First-principles data

Q: What does DSH give for monoclinic aluminum oxide (No. 6)?
A: The calculated largest energy gap near the Fermi level is 8.651 eV and the calculated energy separation between the highest filled and lowest empty states is 8.651 eV.
Experimentally, Al2O3 (phase not stated) has a band gap of 8.8 eV (direct).

Q: What does HSE give for the Sb_Ta defect in tetragonal CoTa2 (No. 140) (1 in every 16 substituted)?
A: The ΔE_sub is 0.33 eV.

Q: What does PET-MAD-S 1.6 (machine-learned potential) give for a neutral H interstitial in Pb4Cd3S7 (Cm) (42-atom cell, from the pure elements)?
A: The defect formation enthalpy ΔHf is 1.02 eV.

Q: What does PET-OMat-S (machine-learned potential) give for ZnCd3Hg6S2Te8 (Cm)?
A: The formation energy from the elements is -0.29 eV/atom.

Q: What does PET-OMat-S (machine-learned potential) give for Pd2Au3Sn2 (C2/m)?
A: The cell volume per atom is 18.7 A^3/atom.

Q: What does r²SCAN0 give for the O_F defect in trigonal AgRuF6 (No. 163) (doped with 8.33% oxygen) (remark: doubtful)?
A: The calculated largest energy gap near the Fermi level is 1.997 eV and the calculated energy separation between the highest filled and lowest empty states is 1.997 eV.

Q: What does LDA+U give for tetragonal SnTiLaO6 (No. 82) (remark: doubtful: the cell and its end members may not have kept one structure)?
A: The formation energy referenced to the I-42m phases of LaTi2O6 and LaSn2O6 is 4.487 meV atom⁻¹.

Q: What does GGA-PBEsol give for the Lu_Ti defect in rock-salt titanium carbide (1 in every 16 substituted)?
A: The DOS near EF (about ±0.4 eV) is 0.169 states/eV per atom.

Q: What does HSE give for tetragonal Cd2Mg2CsAs3 (No. 99)?
A: The calculated largest energy gap near the Fermi level is 1.645 eV and the calculated energy separation between the highest filled and lowest empty states is 1.645 eV.

Q: What does SevenNet-l3i5 (machine-learned potential) give for tetragonal HgNaCsTe2 (No. 119)?
A: The bulk modulus K is 16 GPa.

Q: What does r²SCAN give for monoclinic BaH2O7Br2 (No. 15)?
A: The formation energy from the elements is -0.86 eV/atom.
Experimentally, it has a formation enthalpy of -252.1 kcal/mol (298 K).

Task: estimate the GGA-PBEsol result for cubic SnSc3 (No. 221).
Answer: a 4.441 Å, volumetric mass density 4.807 g/cm3, average nearest-neighbor distance ⟨dNN⟩ 3.140 Å and shortest interatomic distance d_min 3.140 Å

Task: estimate the r²SCAN+SOC result for La4AuZn2Al (C2/m) (remark: doubtful: it includes the strain energy of another functional's geometry).
Answer: formation energy from the elements -0.48 eV/atom

Task: estimate the rMS-RPBEl result for triclinic Pd7Pt3 (No. 2).
Answer: DOS near EF (about ±0.4 eV) 1.605 states/eV per atom

Q: What does HSE give for rhombohedral ordered In0.625Al0.375As (No. 160)?
A: The calculated largest energy gap near the Fermi level is 1.056 eV and the calculated energy separation between the highest filled and lowest empty states is 1.056 eV.

Q: What does MGGAC give for a (100)-oriented surface of tetragonal PtTi2Si2 (No. 127) (slab thickness = 6.2 Å)?
A: The electron affinity χ is 4.10 eV.